First-principles data

Within DFT-r2SCAN, the (01-13) surface of Sc6O5N in P-3m1 is found to have an E_surf of 1.2 J/m².

Within DFT-r2SCAN, the BeCaO2 (11-22) surface in P3_121, no. 152 is found to have an E_surf of 1.5 J/m².

the NiMgO3 (10-14) surface in R-3, no. 148 (treated as non-magnetic) was studied in r²SCAN+rVV10, where its E_surf equals 2.0 J/m².

Within DFT-r2SCAN, the PbCa2SrSe3S (110) surface in P4/mmm, no. 123 is found to have an E_surf of 0.5 J/m².